Calculated properties

## Si(CH3)2(N(C(CH3)(NCH3))(CH3)) adsorbed on Co(0001)
r2SCAN+rVV10//rev-vdW-DF2 results
remark: the same calculation in rev-vdW-DF2 missed its lab check
formation energy ΔEf with respect to gaseous CH4, NH3, SiH4 and H2: 2.99 eV

## reactant complex (RC) of the protolysis MoH3Cl(g) + H2(g) → MoH4(g) + HCl(g), triplet multiplicity
ωB97X-D3(BJ) results
scissile Mo–Cl bond distance: 2.25 Å
molybdenum-chlorine bond order from Mayer analysis for the bond that the reaction breaks: 1.02
length of the hydrogen–hydrogen bond that breaks during the reaction: 0.81 Å
Mayer BO for the H-H bond that undergoes cleavage: 0.67
Mo-H bond distance (bond that forms during the reaction): 1.93 Å
Mo-H MBO (bond formed on reaction): 0.28

## H diffusion along the coincidence interface of Ru(0001) with N-terminated wurtzite AlN(000-1), 4:3 coincidence cell, rotation angle 30°, AlN strained by 0.5% and 0.5%
PBEsol results
remark: the same calculation in r2SCAN missed its lab check; an idealized interface
energy of substitutional H relative to the lowest-energy H configuration there: 0.72 eV
E(H_i) − E(most stable H state there): 0.00 eV

## amorphous Al2O3 on amorphous InGa3Zn2O8, Sn on Ga's site with added H (charge 0; 1.1 Å into the amorphous InGa3Zn2O8 from the interface; nearest its centre are O at 1.1 Å, H at 1.9 Å and Sn at 1.9 Å) in a stack
PBEsol on HSE06 geometries results
remark: atoms' shifts narrowly missed their lab check; one small model of the interface
defect-induced initial-state Al 2p core-level shift for one atom 3.5 Å from the defect center: -0.09 eV
defect-induced initial-state Zn 2p core-level shift for one atom 3.6 Å from the defect center: -0.05 eV
defect-induced initial-state O 1s core-level shift for one atom 3.8 Å from the defect center: -0.08 eV
defect-induced initial-state O 1s core-level shift for one atom 4.0 Å from the defect center: 0.18 eV

## beta-Ga2O3, complex of an Al atom occupying a Ga lattice site and a Be atom occupying a Ga lattice site, charge 0, spin 1/2, on the Ga site with 4 O at a mean 1.84 Å and the Ga site with 6 O at a mean 2.00 Å, about C1 symmetry, nucleus: Ga with 6 O at 1.92 to 2.08 Å, 2.08 Å from the atom with the most spin, the higher in isotropic coupling's size of 2 such
HSE06 results
remark: the isotropic part lacks core polarization
⁶⁹Ga principal hyperfine coupling constant (smallest in magnitude): -51.5 MHz
⁶⁹Ga A-tensor eigenvalue of intermediate magnitude: -51.8 MHz
largest-magnitude principal value of the ⁶⁹Ga hyperfine tensor: -54.4 MHz

## amorphous Al2O3 between TiN(001) electrodes with 5.2 more O per nm², O atom (bonded to 3 Al at 1.73 to 1.90 Å; 2.8 Å from the defect's centre; 3.5 Å into the amorphous Al2O3 from the electrode's outer plane) at interstitial O (1.7 Å into the amorphous Al2O3 from the electrode's outer plane) in a stack
LAK ΔSCF on r2SCAN geometries results
remark: atoms' shifts narrowly missed their lab check; one small model of the interface; the stack has a lower, rebuilt form; includes a wider rearrangement of the stack; atoms move off their sites; the oxide's binding energies are probably too high
Fermi-level-referenced O 1s binding energy (calibrated with one measured line): 530.53 eV

## TaP (space group I41md, no. 109), suspended (001)-oriented film, 1.14 nm in thickness,, asymmetric slab of 8 atomic layers, ordered O adlayer (9 atoms/nm²) on the Ta-terminated top surface, 300 K, transport along the lower-conductivity in-plane <100> direction
RPBE on rescaled r2SCAN geometries results
remark: not checked against measurements; for the clean film: functionals differ widely on its moments
ballistic conductance ratio G/G_clean (same crystallographic direction): 0.611

## bare Rh(111), band of the antisymmetric deformation of CH3 bonded to N (the higher in wavenumber of 2 such; 2 modes per cell) at the reacting site before the step NMe2* + H* → HNMe2 (earlier: HNMe2 dissociates at a bond to H), 1.0 nm² cell
r2SCAN+rVV10 results
remark: such values missed their lab check in r2SCAN+rVV10
harmonic freq. (intensity-weighted avg.): 1468 1/cm
harmonic freq. (deuterated, H → D): 1111 1/cm

## Ni(iPr-amd)2 adsorbed on Al/Ni-terminated NiAl(110) precovered with 1.8 CH3CH(CH2)CH3 per nm², 1.64 nm² cell, iPr-amd: N,N'-diisopropylacetamidinate
rev-vdW-DF2 results
net Bader charge of the adsorbate: -0.81 e
ΔΦ (after minus before adsorption): -0.81 eV
harmonic ν_max of the adsorbate: 3059 1/cm

## gaseous V(tBu)Cl3, name: (tert-butyl)trichlorovanadium
ωB97M-V//ωB97X-D3(BJ) results
remark: not checked against measurements
vertical ionisation energy (VIE): 8.69 eV
adiabatic ionization energy (AIE) including structural rearrangement of the cation: 7.95 eV
vertical electron affinity: 2.65 eV
AEA with rearrangement upon electron attachment: 3.34 eV
vertical detachment energy of the isomerized anion: 3.80 eV

## Cu(dmap) adsorbed on Al/Cu-terminated θ-CuAl2(101), dmap: 1-dimethylamino-2-propoxide
rev-vdW-DF2 results
net Bader charge of the adsorbate: -1.45 e
work-function difference between the surface with and without the adsorbate, one adsorbate per 1.41 nm²: -1.01 eV
harmonic ν_max of the adsorbate: 3034 1/cm

## gaseous MoCp(NH2), name: amido(cyclopentadienyl)molybdenum
binary-encounter-Bethe (BEB) theory on G0W0 levels//ωB97X-D3(BJ) results
remark: not checked against measurements
total cross section for ionization by electron impact at 50 eV: 22.2 Å²
total cross section for ionization by electron impact at 70 eV: 22.9 Å²
total cross section for ionization by electron impact at 100 eV: 22.0 Å²
total cross section for ionization by electron impact at 200 eV: 17.1 Å²
total cross section for ionization by electron impact at 500 eV: 9.94 Å²
total cross section for ionization by electron impact at 1000 eV: 6.00 Å²